Calculated properties

amorphous InGaZnO_x (In/Ga/Zn molar ratio 2/3/1), O atom (bonded to 1 In and 2 Ga; 3.93 Å from the defect) at interstitial H (charge -1; as H on metal; nearest metals Ga at 1.6 Å, Ga at 2.3 Å, Ga at 2.5 Å, Ga at 2.7 Å and Ga at 3.0 Å)
functional: HSE06 on r²SCAN geometries
remark: such values missed their lab check; a learned potential made the glass; usually not the lowest form at this charge
electric quadrupole coupling constant C_Q of the O-17 nucleus: 5.03 MHz

a-Ga-Zn-O (cation ratio Ga:Zn = 2:1), O atom (bonded to 2 Ga and 1 Zn; 2.95 Å from the defect) at interstitial H (charge -1; as a hydroxyl; nearest metals Ga at 2.4 Å, Zn at 2.5 Å, Zn at 2.7 Å, Ga at 3.2 Å and Ga at 3.2 Å)
functional: LAK on r²SCAN geometries
remark: such values missed their lab check; a learned potential made the glass; metals trap two of the electrons; the sign means little, as η is near 1
electric quadrupole coupling constant C_Q of the O-17 nucleus: -4.11 MHz

amorphous InGaZnO_x (In/Ga/Zn molar ratio 3/2/1), O atom (bonded to 1 In and 2 Ga; to 2 In and 2 Ga without the defect; 1.53 Å from the defect) at interstitial H (charge -1; as a hydroxyl; nearest metals Ga at 2.3 Å, In at 2.3 Å, In at 2.6 Å, In at 2.9 Å and Ga at 2.9 Å)
functional: LAK on r²SCAN geometries
remark: such values missed their lab check; a learned potential made the glass; it may ionize in a larger cell; metals trap two of the electrons, and in HSE06 such forms are almost never as stable as charge +1
electric quadrupole coupling constant C_Q of the O-17 nucleus: -4.41 MHz